Computed values

KYSSe (R3m) by DFT (PBEsol) -> volume 26.4 Å³/atom
Co2FeCu7 (Pm) by PET-OMat-S (machine-learned potential) -> transverse speed of sound in a polycrystal 2.493 km/s, elastic Debye temperature 367.9 K
KSc2NbO6 (C2/m) by DFT-LDA -> computed band gap 3.15 eV
Be3Zn3S5Se (P3m1), (0001) biaxial strain, ε = -2% by r2SCAN meta-GGA (remark: without LO-TO splitting) -> highest zone-center phonon 635 cm-1
InAl2AsPSb (C2) by HSE06 hybrid DFT -> formation energy -0.42 eV/atom
Zr2MoWGe4Si4 (C222) by HSE06 hybrid DFT -> elastic Debye temperature 492.4 K
Mg3Pt2ZnSi2 (P3m1) by r²SCAN+rVV10 -> density of states within about 0.2 eV of the Fermi level 0.255 states/eV per atom
KLi3AgNBr2 (R3m) by HSE06 hybrid DFT -> electron effective mass 0.09 m_e
CaMg2Te3 (Cmcm) by optB88-vdW (remark: doubtful: it includes the strain energy of another functional's geometry) -> energy of mixing from MgTe and CaTe in the P63mc structure 63.99 meV/atom
LiBaSb (P-6m2) by PET-MAD-S 1.6 (machine-learned potential) -> formation energy -1.10 eV/atom
GaAl2BP4 (P3m1) by optPBE-vdW -> volume 18.8 Å³/atom
TiMoS2Te2 (P-6m2) by SCAN -> magnetic moment 0.03 μB/atom
CoPtSe4 (P2/m), +3% uniaxial strain along [010] by HSE06 hybrid DFT -> density of states within about 0.2 eV of the Fermi level 0.238 states/eV per atom
CdIn2PbAs4 (I-42m) by r2SCAN meta-GGA -> density 6.025 g/cm³, mean distance to the nearest neighbour 2.660 Å, lattice constant a 6.162 Å, lattice constant c 12.32 Å, mean distance from the Pb site to its 4 nearest neighbours 2.718 Å
ZrTi3C4 (I4/mmm) by HSE06 hybrid DFT -> computed band gap 0.00 eV
VCu3 (Pm-3m) by DFT (PBEsol) -> formation energy 0.26 eV/atom
Au3NbSe2Te2 (Cmm2) by SOGGA (remark: doubtful) -> mean electronic relative permittivity 9.708, long-wavelength refractive index (mean over directions) 3.116
LuScBiTe (P1) by r²SCAN+D3(BJ)-ATM -> volume 27.1 Å³/atom
K2AcLaS4 (P2/m) by SOGGA -> computed band gap 2.58 eV
Sr2SnGe2 (P2/m) by r2SCAN meta-GGA -> density of states within about 0.4 eV of the Fermi level 0.343 states/eV per atom
Al4As3Bi (Amm2) by PET-OMAD-S (machine-learned potential) -> bulk modulus 59 GPa
AuInSn2 (P4mm) by r2SCAN meta-GGA -> volume 23.9 Å³/atom
LaPdCuZn (R3m), (11-20) biaxial strain, ε = -2.4% by HISS -> computed band gap 0.00 eV
HfCoP (P-62m), lattice parameters set to NbCoP values by DFT (PBEsol) (remark: doubtful) -> resistivity at 300 K 91.7 μΩ cm
MgCdZn3Te5 (Imm2) by HLE17 -> computed band gap 1.90 eV
AlBAs2 (P-4m2), (001) biaxial strain, ε = +1.5% by PET-MAD-S 1.6 (machine-learned potential) -> energy relative to the unstrained cell 4.485 meV/atom, mean in-plane stress, positive in tension 2.561 GPa
BaSrCu2Ga2 (P-3m1), lattice parameters set to BaSrPd2Ga2 values by r2SCAN meta-GGA -> mean distance to the nearest neighbour 2.827 Å, mean distance from the Cu site to its 3 nearest neighbours 2.520 Å
Ti2CO (R3m) by HSE12 -> computed band gap 0.00 eV
CrPtPdCu (F222) by optPBE-vdW -> density of states within about 0.4 eV of the Fermi level 0.809 states/eV per atom, spin polarisation near the Fermi level 52.68 %, largest spin moment on one atom 2.697 μB
CaAgGe (P63/mmc) by GAM (remark: doubtful: it relaxed to a cell whose proportions differ from the given one's by over 8%) -> formation energy -0.13 eV/atom
K4Pd2SO5 (Cm) by evGW0@r²SCAN -> computed band gap 2.24 eV
Ge4SSeTe2 (R3m), (0001) biaxial strain, ε = -0.5% by HSE12s -> computed band gap 0.42 eV